Relaxed structures from a DFT study of W(CO)6 adsorbed on a free monolayer of WS2

They can include metastable forms and reference structures, such as a clean host or a free molecule. Learned potentials proposed many of the starting structures, and made any amorphous part.

A slab (C6O6S32W17), relaxed in r2SCAN+rVV10 with the first atom held:
61
Lattice="12.6823 0 0 -6.3411 10.9832 0 0 0 24" pbc="T T F"
S 1.585 0.915 5
S 4.755 0.916 4.999
S 7.925 0.915 4.996
S 11.098 0.914 4.998
S -0.001 3.661 4.999
S 3.168 3.66 4.997
S 6.34 3.66 4.995
S 9.512 3.661 4.995
S -1.585 6.406 4.995
S 1.584 6.406 4.996
S 4.756 6.408 4.995
S 7.926 6.408 4.995
S -3.171 9.155 4.997
S -0.001 9.154 4.996
S 3.171 9.153 4.996
S 6.341 9.152 4.999
W -0.001 1.831 6.561
W 3.171 1.831 6.562
W 6.341 1.831 6.561
W 9.511 1.829 6.557
W -1.586 4.577 6.561
W 1.584 4.576 6.56
W 4.754 4.577 6.556
W 7.926 4.577 6.555
W -3.169 7.323 6.556
W 0 7.323 6.557
W 3.17 7.322 6.557
W 6.341 7.322 6.561
W -4.757 10.068 6.562
W -1.585 10.069 6.56
W 1.585 10.068 6.558
W 4.756 10.067 6.56
S 1.585 0.915 8.124
S 4.757 0.916 8.124
S 7.928 0.914 8.12
S 11.095 0.915 8.122
S -0.002 3.662 8.124
S 3.171 3.663 8.122
S 6.34 3.666 8.118
S 9.507 3.658 8.119
S -1.585 6.41 8.119
S 1.584 6.408 8.121
S 4.752 6.406 8.119
S 7.931 6.405 8.118
S -3.17 9.152 8.122
S 0 9.153 8.121
S 3.169 9.152 8.121
S 6.34 9.151 8.124
O 6.834 2.159 11.111
O -2.103 4.884 11.097
O 6.337 6.786 11.08
C 7.226 3.057 11.699
C 9.606 4.793 11.689
C 6.908 5.994 11.675
W 7.909 4.627 12.827
C 8.893 3.3 14.038
C 6.248 4.457 14.012
C 8.576 6.169 13.996
O 9.44 2.565 14.72
O 5.324 4.363 14.677
O -3.736 7.03 14.651

A slab (C6O6S32W17), relaxed in r2SCAN+rVV10 with the first atom held:
61
Lattice="12.6823 0 0 -6.3411 10.9832 0 0 0 24" pbc="T T F"
S 1.585 0.915 5
S 4.757 0.917 4.997
S 7.93 0.916 5
S 11.098 0.916 5.002
S 0 3.661 4.999
S 3.172 3.662 4.997
S 6.343 3.663 4.998
S 9.514 3.662 5
S -1.583 6.408 4.999
S 1.587 6.408 4.997
S 4.757 6.409 4.998
S 7.928 6.408 4.998
S -3.171 9.153 5
S 0.001 9.156 4.999
S 3.172 9.155 5
S 6.342 9.155 5
W 0.002 1.831 6.563
W 3.172 1.832 6.56
W 6.343 1.832 6.559
W 9.513 1.833 6.563
W -1.583 4.577 6.562
W 1.587 4.577 6.559
W 4.757 4.578 6.56
W 7.928 4.578 6.562
W -3.169 7.322 6.561
W 0.003 7.324 6.56
W 3.172 7.323 6.561
W 6.342 7.323 6.561
W -4.755 10.069 6.563
W -1.585 10.07 6.561
W 1.587 10.07 6.563
W 4.756 10.069 6.564
S 1.588 0.916 8.125
S 4.759 0.92 8.12
S 7.927 0.918 8.124
S 11.098 0.917 8.126
S 0.003 3.663 8.124
S 3.172 3.662 8.122
S 6.342 3.662 8.123
S 9.513 3.664 8.126
S -1.579 6.41 8.122
S 1.587 6.405 8.12
S 4.757 6.408 8.123
S 7.926 6.409 8.123
S -3.169 9.151 8.124
S -0.002 9.156 8.123
S 3.171 9.153 8.126
S 6.342 9.153 8.125
O -3.105 6.125 11.126
O 1.188 7.93 11.089
O -2.513 10.714 11.107
C -2.506 6.9 11.715
C 0.221 8.041 11.688
C -2.126 9.819 11.703
W -1.458 8.253 12.843
C -0.804 6.715 14.027
C -0.427 9.577 14.017
C -3.095 8.48 14.052
O -0.438 5.86 14.69
O -4.004 8.61 14.732
O 0.15 10.312 14.675

A slab (C6O6S32W17), relaxed in r2SCAN+rVV10 with the first atom held:
61
Lattice="12.6823 0 0 -6.3411 10.9832 0 0 0 24" pbc="T T F"
S 1.585 0.915 5
S 4.759 0.915 4.998
S 7.929 0.915 4.998
S 11.101 0.915 5.001
S 0.002 3.661 5.007
S 3.172 3.663 5.001
S 6.344 3.662 5.001
S 9.515 3.663 5.002
S -1.584 6.405 5.001
S 1.589 6.405 5.001
S 4.759 6.407 5.002
S 7.928 6.407 5.002
S -3.169 9.152 5
S 0.002 9.153 4.998
S 3.174 9.152 5.001
S 6.343 9.152 5.002
W 0.002 1.83 6.567
W 3.173 1.83 6.559
W 6.343 1.83 6.561
W 9.514 1.83 6.56
W -1.583 4.576 6.567
W 1.588 4.576 6.567
W 4.758 4.576 6.564
W 7.929 4.576 6.564
W -3.168 7.322 6.564
W 0.002 7.323 6.56
W 3.173 7.322 6.564
W 6.343 7.322 6.566
W -4.754 10.068 6.563
W -1.583 10.068 6.561
W 1.588 10.068 6.561
W 4.758 10.068 6.564
S 1.592 0.915 8.124
S 4.758 0.915 8.123
S 7.928 0.915 8.123
S 11.095 0.915 8.125
S 0.002 3.661 8.133
S 3.175 3.656 8.124
S 6.343 3.66 8.125
S 9.512 3.657 8.125
S -1.581 6.411 8.125
S 1.585 6.41 8.124
S 4.757 6.406 8.128
S 7.929 6.406 8.128
S -3.168 9.153 8.125
S 0.002 9.153 8.123
S 3.172 9.153 8.126
S 6.344 9.153 8.128
O 0.036 0.995 11.105
O -2.274 4.983 11.117
O 2.341 5.001 11.098
C 0.041 1.963 11.713
C -1.431 4.502 11.721
C 1.506 4.512 11.707
W 0.046 3.659 12.864
C 1.5 2.828 14.042
C -1.389 2.817 14.058
C 0.051 5.326 14.052
O 10.495 2.347 14.727
O 2.309 2.367 14.704
O 0.056 6.255 14.718

A slab (C6O6S32W17), relaxed in r2SCAN+rVV10 with the first atom held:
61
Lattice="12.6823 0 0 -6.3411 10.9832 0 0 0 24" pbc="T T F"
S 1.585 0.915 5
S 4.755 0.914 4.999
S 7.926 0.913 4.998
S 11.097 0.914 4.998
S 0 3.661 4.998
S 3.169 3.661 4.999
S 6.34 3.661 4.996
S 9.511 3.661 4.996
S -1.584 6.408 4.998
S 1.585 6.407 5.002
S 4.753 6.408 4.998
S 7.926 6.407 4.996
S -3.171 9.153 4.999
S -0.001 9.153 5.002
S 3.17 9.152 5.002
S 6.34 9.153 4.999
W -0.001 1.831 6.561
W 3.171 1.831 6.561
W 6.341 1.831 6.559
W 9.511 1.831 6.559
W -1.587 4.576 6.559
W 1.585 4.576 6.563
W 4.756 4.576 6.559
W 7.926 4.576 6.559
W -3.171 7.321 6.559
W -0.001 7.322 6.564
W 3.17 7.322 6.564
W 6.341 7.321 6.559
W -4.756 10.067 6.561
W -1.586 10.068 6.564
W 1.585 10.068 6.564
W 4.756 10.068 6.563
S 1.584 0.915 8.127
S 4.757 0.918 8.122
S 7.926 0.917 8.123
S 11.094 0.918 8.122
S -0.005 3.661 8.122
S 3.173 3.661 8.122
S 6.341 3.661 8.121
S 9.511 3.661 8.121
S -1.587 6.406 8.123
S 1.585 6.406 8.127
S 4.757 6.406 8.123
S 7.926 6.406 8.121
S -3.173 9.149 8.122
S 6.342 9.149 8.122
S -0.001 9.153 8.127
S 3.171 9.153 8.127
O 1.557 3.575 11.108
O -2.456 10.581 11.113
O 5.618 10.555 11.106
C 0.111 0.059 11.718
C 3.045 0.076 11.722
C 1.562 2.608 11.719
W 1.571 0.915 12.872
C 0.12 1.74 14.058
C 3.01 1.76 14.06
C -4.762 10.23 14.06
O -0.688 2.2 14.722
O 3.811 2.231 14.724
O -4.757 9.301 14.725
